{"formula": "Cu2CdPtO4", "sg": "Cmmm", "case": "temperature: 300", "xc": "Boltzmann equation in the hybrid HSE06", "remark": "without scattering by spins, k-mesh untested", "mean phonon thermal conductivity at 300 K from Boltzmann transport with the HSE06 hybrid functional [W m⁻¹ K⁻¹]": 22.96, "HSE06 Boltzmann-transport lattice thermal conductivity κl along the poorest-conducting direction at 300 K [W m⁻¹ K⁻¹]": 16.77, "κL,max/κL,min at 300 K (HSE06, BTE)": 1.65}
{"formula": "BaLa3LuSi3O13", "sg": "P21", "case": "temperature: 300", "xc": "Boltzmann equation in the hybrid HSE06", "mean phonon thermal conductivity at 300 K from Boltzmann transport with the HSE06 hybrid functional [W m⁻¹ K⁻¹]": 1.33, "HSE06 Boltzmann-transport lattice thermal conductivity κl along the poorest-conducting direction at 300 K [W m⁻¹ K⁻¹]": 1.19, "κL,max/κL,min at 300 K (HSE06, BTE)": 1.25, "mean phonon Γ/ω (HSE06, 300 K) [%]": 3.4, "relative weight of the Wigner coherence term in κ_lat at 300 K (BTE with the HSE06 hybrid functional) [%]": 35.41}
{"formula": "MgMnS2", "sg": "P-4m2", "case": "temperature: 300", "xc": "Boltzmann equation in the hybrid HSE06", "remark": "without scattering by spins", "mean phonon thermal conductivity at 300 K from Boltzmann transport with the HSE06 hybrid functional [W m⁻¹ K⁻¹]": 18.40, "HSE06 lattice thermal conductivity along the least conductive direction at 300 K [W m⁻¹ K⁻¹]": 17.1, "κL,max/κL,min at 300 K (HSE06, BTE)": 1.12}
{"formula": "BaMgAsH", "sg": "P4/nmm", "case": "temperature: 300", "xc": "Boltzmann equation in the hybrid HSE06", "mean phonon thermal conductivity at 300 K from Boltzmann transport with the HSE06 hybrid functional [W m⁻¹ K⁻¹]": 5.41, "HSE06 lattice thermal conductivity along the least conductive direction at 300 K [W m⁻¹ K⁻¹]": 2.62, "κL,max/κL,min (HSE06, 300 K)": 2.6, "mean phonon Γ/ω (HSE06, 300 K) [%]": 1.5, "relative weight of the Wigner coherence term in κ_lat at 300 K (BTE with the HSE06 hybrid functional) [%]": 1.23}
{"formula": "MoO(SO4)", "sg": "P4/n", "case": "temperature: 300", "xc": "Boltzmann equation in the hybrid HSE06", "remark": "without scattering by spins", "mean phonon thermal conductivity at 300 K from Boltzmann transport with the HSE06 hybrid functional [W m⁻¹ K⁻¹]": 14.10, "HSE06 lattice thermal conductivity along the least conductive direction at 300 K [W m⁻¹ K⁻¹]": 10.75, "κL,max/κL,min (HSE06, 300 K)": 1.5}
{"formula": "TlPbAl3SiO8", "sg": "Pc", "case": "temperature: 300", "xc": "Boltzmann equation in the hybrid HSE06", "mean phonon thermal conductivity at 300 K from Boltzmann transport with the HSE06 hybrid functional [W m⁻¹ K⁻¹]": 1.38, "HSE06 Boltzmann-transport lattice thermal conductivity κl along the poorest-conducting direction at 300 K [W m⁻¹ K⁻¹]": 1.24, "κL,max/κL,min at 300 K (HSE06, BTE)": 1.19, "mean phonon Γ/ω (HSE06, 300 K) [%]": 4.9, "relative weight of the Wigner coherence term in κ_lat at 300 K (BTE with the HSE06 hybrid functional) [%]": 45.01}
{"formula": "BeGeN2", "sg": "P-4m2", "case": "temperature: 300", "xc": "Boltzmann equation in the hybrid HSE06", "mean phonon thermal conductivity at 300 K from Boltzmann transport with the HSE06 hybrid functional [W m⁻¹ K⁻¹]": 121.02, "HSE06 Boltzmann-transport lattice thermal conductivity κl along the poorest-conducting direction at 300 K [W m⁻¹ K⁻¹]": 69.25, "κL,max/κL,min at 300 K (HSE06, BTE)": 2.12, "HSE06 mean relative line width of the phonon modes at 300 K from the Peierls-Boltzmann equation [%]": 0.20, "relative weight of the Wigner coherence term in κ_lat at 300 K (BTE with the HSE06 hybrid functional) [%]": 0.00}
{"formula": "Li5TaO5", "sg": "C2/m", "case": "temperature: 300, grain: 20", "xc": "Boltzmann equation in the hybrid HSE06", "mean phonon thermal conductivity at 300 K from Boltzmann transport with the HSE06 hybrid functional [W m⁻¹ K⁻¹]": 4.33, "HSE06 Boltzmann-transport lattice thermal conductivity κl along the poorest-conducting direction at 300 K [W m⁻¹ K⁻¹]": 3.27, "κL,max/κL,min at 300 K (HSE06, BTE)": 1.93, "HSE06 mean relative line width of the phonon modes at 300 K from the Peierls-Boltzmann equation [%]": 6.16, "relative weight of the Wigner coherence term in κ_lat at 300 K (BTE with the HSE06 hybrid functional) [%]": 15.87, "average lattice thermal conductivity at 300 K for a grain size of 20 nm (HSE06) [W m⁻¹ K⁻¹]": 2.6}
{"formula": "Na3In2Hf4N8F", "sg": "P-3m1", "case": "temperature: 300", "xc": "Boltzmann equation in the hybrid HSE06", "mean phonon thermal conductivity at 300 K from Boltzmann transport with the HSE06 hybrid functional [W m⁻¹ K⁻¹]": 9.65, "HSE06 lattice thermal conductivity along the least conductive direction at 300 K [W m⁻¹ K⁻¹]": 2.02, "κL,max/κL,min (HSE06, 300 K)": 6.7, "mean phonon Γ/ω (HSE06, 300 K) [%]": 2.0, "relative weight of the Wigner coherence term in κ_lat at 300 K (BTE with the HSE06 hybrid functional) [%]": 3.94}
{"formula": "Ag2AuIrS4", "sg": "Pbam", "case": "temperature: 300", "xc": "Boltzmann equation in the hybrid HSE06", "mean phonon thermal conductivity at 300 K from Boltzmann transport with the HSE06 hybrid functional [W m⁻¹ K⁻¹]": 9.69, "HSE06 lattice thermal conductivity along the least conductive direction at 300 K [W m⁻¹ K⁻¹]": 4.60, "κL,max/κL,min (HSE06, 300 K)": 3.7, "mean phonon Γ/ω (HSE06, 300 K) [%]": 0.7, "relative weight of the Wigner coherence term in κ_lat at 300 K (BTE with the HSE06 hybrid functional) [%]": 0.92}
{"formula": "Be2AlVO6", "sg": "P-1", "case": "temperature: 300, grain: 20", "xc": "Boltzmann equation in the hybrid HSE06", "mean phonon thermal conductivity at 300 K from Boltzmann transport with the HSE06 hybrid functional [W m⁻¹ K⁻¹]": 14.09, "HSE06 Boltzmann-transport lattice thermal conductivity κl along the poorest-conducting direction at 300 K [W m⁻¹ K⁻¹]": 10.90, "κL,max/κL,min at 300 K (HSE06, BTE)": 1.60, "HSE06 mean relative line width of the phonon modes at 300 K from the Peierls-Boltzmann equation [%]": 1.27, "relative weight of the Wigner coherence term in κ_lat at 300 K (BTE with the HSE06 hybrid functional) [%]": 4.69, "average lattice thermal conductivity at 300 K for a grain size of 20 nm (HSE06) [W m⁻¹ K⁻¹]": 5.3}
{"formula": "Ca2Te7O16", "sg": "C2", "case": "temperature: 300", "xc": "Boltzmann equation in the hybrid HSE06", "mean phonon thermal conductivity at 300 K from Boltzmann transport with the HSE06 hybrid functional [W m⁻¹ K⁻¹]": 0.68, "HSE06 Boltzmann-transport lattice thermal conductivity κl along the poorest-conducting direction at 300 K [W m⁻¹ K⁻¹]": 0.54, "κL,max/κL,min at 300 K (HSE06, BTE)": 1.55, "HSE06 mean relative line width of the phonon modes at 300 K from the Peierls-Boltzmann equation [%]": 5.48, "relative weight of the Wigner coherence term in κ_lat at 300 K (BTE with the HSE06 hybrid functional) [%]": 51.29}
{"formula": "Be3CoSe4", "sg": "P-43m", "case": "temperature: 300", "xc": "Boltzmann equation in the hybrid HSE06", "remark": "without scattering by spins", "mean phonon thermal conductivity at 300 K from Boltzmann transport with the HSE06 hybrid functional [W m⁻¹ K⁻¹]": 39.36, "HSE06 Boltzmann-transport lattice thermal conductivity κl along the poorest-conducting direction at 300 K [W m⁻¹ K⁻¹]": 39.36, "κL,max/κL,min at 300 K (HSE06, BTE)": 1.00}
{"formula": "strontium molybdate", "sg": "P21/c", "case": "temperature: 300", "xc": "Boltzmann equation in the hybrid HSE06", "mean phonon thermal conductivity at 300 K from Boltzmann transport with the HSE06 hybrid functional [W m⁻¹ K⁻¹]": 0.88, "HSE06 Boltzmann-transport lattice thermal conductivity κl along the poorest-conducting direction at 300 K [W m⁻¹ K⁻¹]": 0.67, "κL,max/κL,min at 300 K (HSE06, BTE)": 1.56, "HSE06 mean relative line width of the phonon modes at 300 K from the Peierls-Boltzmann equation [%]": 6.12, "relative weight of the Wigner coherence term in κ_lat at 300 K (BTE with the HSE06 hybrid functional) [%]": 57.54, "experimental value": "SrMoO4 (scheelite, I41/a): thermal conductivity = 0.04 W/(cm K) (single crystal, along a)"}
{"formula": "Na2PtO2", "sg": "Immm", "case": "temperature: 300", "xc": "Boltzmann equation in the hybrid HSE06", "mean phonon thermal conductivity at 300 K from Boltzmann transport with the HSE06 hybrid functional [W m⁻¹ K⁻¹]": 22.08, "HSE06 lattice thermal conductivity along the least conductive direction at 300 K [W m⁻¹ K⁻¹]": 7.21, "κL,max/κL,min (HSE06, 300 K)": 7, "mean phonon Γ/ω (HSE06, 300 K) [%]": 1.5, "relative weight of the Wigner coherence term in κ_lat at 300 K (BTE with the HSE06 hybrid functional) [%]": 0.77}
{"formula": "ditellurium pentoxide", "sg": "P21", "case": "temperature: 300", "xc": "Boltzmann equation in the hybrid HSE06", "mean phonon thermal conductivity at 300 K from Boltzmann transport with the HSE06 hybrid functional [W m⁻¹ K⁻¹]": 5.83, "HSE06 lattice thermal conductivity along the least conductive direction at 300 K [W m⁻¹ K⁻¹]": 2.58, "κL,max/κL,min (HSE06, 300 K)": 3.1, "mean phonon Γ/ω (HSE06, 300 K) [%]": 1.5, "relative weight of the Wigner coherence term in κ_lat at 300 K (BTE with the HSE06 hybrid functional) [%]": 3.58}
{"formula": "LiAlW2Si3N8", "sg": "Pm", "case": "temperature: 300", "xc": "Boltzmann equation in the hybrid HSE06", "mean phonon thermal conductivity at 300 K from Boltzmann transport with the HSE06 hybrid functional [W m⁻¹ K⁻¹]": 107.54, "HSE06 Boltzmann-transport lattice thermal conductivity κl along the poorest-conducting direction at 300 K [W m⁻¹ K⁻¹]": 3.97, "κL,max/κL,min at 300 K (HSE06, BTE)": 42.76, "HSE06 mean relative line width of the phonon modes at 300 K from the Peierls-Boltzmann equation [%]": 0.34, "relative weight of the Wigner coherence term in κ_lat at 300 K (BTE with the HSE06 hybrid functional) [%]": 0.19}
{"formula": "beryllium phosphorus nitride", "sg": "I-42d", "case": "temperature: 300", "xc": "Boltzmann equation in the hybrid HSE06", "mean phonon thermal conductivity at 300 K from Boltzmann transport with the HSE06 hybrid functional [W m⁻¹ K⁻¹]": 160.25, "HSE06 lattice thermal conductivity along the least conductive direction at 300 K [W m⁻¹ K⁻¹]": 158.9, "κL,max/κL,min at 300 K (HSE06, BTE)": 1.03, "HSE06 mean relative line width of the phonon modes at 300 K from the Peierls-Boltzmann equation [%]": 0.20, "relative weight of the Wigner coherence term in κ_lat at 300 K (BTE with the HSE06 hybrid functional) [%]": 0.00}
{"formula": "SrAgHfTaO6", "sg": "P21", "case": "temperature: 300", "xc": "Boltzmann equation in the hybrid HSE06", "mean phonon thermal conductivity at 300 K from Boltzmann transport with the HSE06 hybrid functional [W m⁻¹ K⁻¹]": 2.38, "HSE06 Boltzmann-transport lattice thermal conductivity κl along the poorest-conducting direction at 300 K [W m⁻¹ K⁻¹]": 1.81, "κL,max/κL,min at 300 K (HSE06, BTE)": 1.50, "mean phonon Γ/ω (HSE06, 300 K) [%]": 4.0, "relative weight of the Wigner coherence term in κ_lat at 300 K (BTE with the HSE06 hybrid functional) [%]": 27.44}
{"formula": "disilicon dinitride oxide", "sg": "Aea2", "case": "temperature: 300", "xc": "Boltzmann equation in the hybrid HSE06", "mean phonon thermal conductivity at 300 K from Boltzmann transport with the HSE06 hybrid functional [W m⁻¹ K⁻¹]": 72.70, "HSE06 lattice thermal conductivity along the least conductive direction at 300 K [W m⁻¹ K⁻¹]": 61.2, "κL,max/κL,min at 300 K (HSE06, BTE)": 1.34, "HSE06 mean relative line width of the phonon modes at 300 K from the Peierls-Boltzmann equation [%]": 0.39, "relative weight of the Wigner coherence term in κ_lat at 300 K (BTE with the HSE06 hybrid functional) [%]": 0.45}
{"formula": "Pb3As4O9", "sg": "R3m", "case": "temperature: 300", "xc": "Boltzmann equation in the hybrid HSE06", "mean phonon thermal conductivity at 300 K from Boltzmann transport with the HSE06 hybrid functional [W m⁻¹ K⁻¹]": 1.05, "HSE06 Boltzmann-transport lattice thermal conductivity κl along the poorest-conducting direction at 300 K [W m⁻¹ K⁻¹]": 0.97, "κL,max/κL,min at 300 K (HSE06, BTE)": 1.11, "HSE06 mean relative line width of the phonon modes at 300 K from the Peierls-Boltzmann equation [%]": 4.15, "relative weight of the Wigner coherence term in κ_lat at 300 K (BTE with the HSE06 hybrid functional) [%]": 18.91}
{"formula": "Al2GeO5", "sg": "C2/c", "case": "temperature: 300", "xc": "Boltzmann equation in the hybrid HSE06", "mean phonon thermal conductivity at 300 K from Boltzmann transport with the HSE06 hybrid functional [W m⁻¹ K⁻¹]": 15.76, "HSE06 lattice thermal conductivity along the least conductive direction at 300 K [W m⁻¹ K⁻¹]": 14.9, "κL,max/κL,min at 300 K (HSE06, BTE)": 1.17, "HSE06 mean relative line width of the phonon modes at 300 K from the Peierls-Boltzmann equation [%]": 1.11, "relative weight of the Wigner coherence term in κ_lat at 300 K (BTE with the HSE06 hybrid functional) [%]": 3.74}
{"formula": "lanthanum tantalate", "sg": "P21/c", "case": "temperature: 300", "xc": "Boltzmann equation in the hybrid HSE06", "mean phonon thermal conductivity at 300 K from Boltzmann transport with the HSE06 hybrid functional [W m⁻¹ K⁻¹]": 1.34, "HSE06 Boltzmann-transport lattice thermal conductivity κl along the poorest-conducting direction at 300 K [W m⁻¹ K⁻¹]": 1.16, "κL,max/κL,min at 300 K (HSE06, BTE)": 1.30, "HSE06 mean relative line width of the phonon modes at 300 K from the Peierls-Boltzmann equation [%]": 4.37, "relative weight of the Wigner coherence term in κ_lat at 300 K (BTE with the HSE06 hybrid functional) [%]": 49.93}
{"formula": "HfZrTa2O9", "sg": "Pm", "case": "temperature: 300", "xc": "Boltzmann equation in the hybrid HSE06", "mean phonon thermal conductivity at 300 K from Boltzmann transport with the HSE06 hybrid functional [W m⁻¹ K⁻¹]": 7.26, "HSE06 lattice thermal conductivity along the least conductive direction at 300 K [W m⁻¹ K⁻¹]": 2.37, "κL,max/κL,min (HSE06, 300 K)": 4.7, "mean phonon Γ/ω (HSE06, 300 K) [%]": 2.3, "relative weight of the Wigner coherence term in κ_lat at 300 K (BTE with the HSE06 hybrid functional) [%]": 9.73}